Q: What does HSE06+D3(BJ) give for V_O near the interface of amorphous HfO2 deposited on monolayer MoS2 (at a depth of 4.3 Å in amorphous HfO2 from interface 2, 4-fold coordinated by Hf) (remark: one site in one model; shallow levels aren't counted; includes a wider rearrangement of the stack; a lower structure may be missing)?
A: The most stable charge state from VBM to CBM of ML MoS2 is 2 e.

Q: What does HSE06+D3(BJ) give for an O dangling bond (backed by one Si) with added H near the interface of amorphous SiO2 on monolayer MoS2 (2.4 Å into the amorphous SiO2 from interface 2) (remark: one site in one model; shallow levels aren't counted; a lower structure may be missing)?
A: The most stable charge state from VBM to CBM of ML MoS2 is 0.00 e.